DFT results

Ga2TeSe (R3m) by PET-OMAD-S+D3(BJ) (machine-learned potential) => ΔE_f -0.36 eV atom⁻¹